DFT results

## vapor-phase conversion of TaHF₄ and AlH₃ into TaH₂F₃ and AlH₂F by exchange of ligands
collision-limit rate theory on r²SCAN-D4//ωB97X-D3(BJ) results
remark: not checked against measurements; no saddle was found, and the real rate may be far lower; the pair may be trapped as a complex
log10 k∞ at 100 °C (upper limit, k∞ in cm³ molecule⁻¹ s⁻¹): -9.6
log10 k∞ at 200 °C (upper limit, k∞ in cm³ molecule⁻¹ s⁻¹): -9.5
log10 k∞ at 300 °C (upper limit, k∞ in cm³ molecule⁻¹ s⁻¹): -9.5
log10 k∞ at 400 °C (upper limit, k∞ in cm³ molecule⁻¹ s⁻¹): -9.4

## Ti₂AlC (titanium aluminum carbide) in P6₃/mmc, rhenium diffusing by the vacancy mechanism, on the Al sublattice, in a pair with one Al vacancy
PBEsol on r²SCAN geometries results
remark: the same calculation in r2SCAN missed its lab check; diffusion in real samples may be far faster
Ea for diffusion, equilibrium cv, vs. bulk Al: 3.61 eV

## reaction cyclo[C(CHCH2)CHCHCHCH]* → cyclo[C(CCH2)CHCHCHCH]* + H* on Ni-terminated δ-Ni2Si(100) (axes b < a < c) precovered with 15.3 Si per nm², supercell area of 1.05 nm²
optB88-vdW//rev-vdW-DF2 results
remark: the same calculation in rev-vdW-DF2 missed its lab check on clean surfaces' barriers; the barrier may be too high, as the path starts above the reactants' lowest state
intrinsic activation energy of the surface step, from the adsorbed reactant: 1.71 eV
transition-state energy relative to that on the clean surface, both referenced to the gas phase: 1.47 eV

## bilayer of WSiGeN4 (N-Ge-N-W-N-Si-N from the bottom) on WSi2N4 sliding from AbBcBbA BcCaCcB to AbBcBbA CaAbAaC stacking, stacking notation starts at the bottom, capitals mark anions, common in-plane lattice imposed on the layers
r²SCAN+rVV10 results
remark: not checked against measurements
interlayer binding energy (in AbBcBbA BcCaCcB stacking): 27.73 meV/Å²
sliding barrier (out of AbBcBbA BcCaCcB stacking): 16.06 meV per unit cell
sliding barrier per area (out of AbBcBbA BcCaCcB stacking): 2.176 meV/Å²
sliding barrier (out of AbBcBbA CaAbAaC stacking): 11.85 meV per unit cell
peak interlayer shear stress (out of AbBcBbA BcCaCcB stacking): 622 MPa

## HfO2/SiO2 on Si(001), O atom (bonded to 1 P at 1.63 Å and 1 Si at 1.65 Å with an angle of 153°; bonded to the added P; at the Si/SiO2 interface at the channel's lower face) at a Si dangling bond (backed by two Si and one O) with P in place of the Si (charge 0; 0.4 Å into the Si from the Si/SiO2 interface at the channel's lower face) in a stack
PBEsol ΔSCF on HSE06 geometries results
remark: atoms' shifts narrowly missed their lab check; one small model of the interface
EB(O 1s, with defect) − EB(O 1s, same atom without defect): 0.19 eV
initial-state O 1s binding energy shift relative to the same atom in the defect-free structure: 0.41 eV
core-hole screening contribution to the O 1s shift with respect to the same atom in the absence of the defect: -0.22 eV

## (101) surface of α-cristobalite SiO₂ with 4.9 Q³ silanols/nm², band of the O-H stretch of weakly hydrogen-bonded OH bonded to Si (the lower in wavenumber of 2 such; one mode per cell) at the reacting site before the step O-SiMe3* + HfCl4 → O-HfCl3* + SiMe3Cl (earlier: SiMe3(NMe2) binds at O-H and loses NMe2 as HNMe2), 1.6 nm² surface cell
rev-vdW-DF2 results
remark: not checked against measurements
surface-normal component of the infrared intensity per cell: 13 km/mol

## beta-Si₃N₄, vacancy–titanium defect pair (V_N–Ti_Si), N site with 3 Si ligands, mean bond length 1.73 Å, net spin moment 1 μB when the charge is 0 and 0 μB when it is -1
DD-r²SCAN results
remark: such barriers missed their lab check, and real ones can be far lower
classical barrier to electron trapping by the defect in charge state 0, from configuration-coordinate curves: 1.66 eV
Marcus-theory energy barrier to electron capture, initial charge 0: 1.79 eV
hole capture barrier Eb (classical, CCD, initial charge state q = -1): 2.39 eV
hole capture barrier from Marcus theory (initial charge state -1): 1.66 eV

## interstitial H in amorphous In-Ga-Zn oxide (In:Ga:Zn = 2:1:1), 171-atom sample no. 6, Fermi level at the conduction band minimum, against ½H2
HSE06 (relaxed in HSE06) results
remark: a learned potential made the glass; the activation energy is too high, to judge by measurements
E_form,min + E_mig (long-range), charge +1: 0.14 eV